DFT results

We ran DFT (r2SCAN) on Cu₂ZnSnS₄ [Pmn2₁] (ε_biax = +1.2% in the (010) plane) and found that its calculated E_gap is 0.4 eV.
We ran HSE06+D3 on As₂O₃ [R3m] (-3% [1-100] uniaxial strain) and found that its calculated E_gap is 4.7 eV. Measurements on unstrained As2O3 (monoclinic, P21/c) find a band gap of 4.0 eV.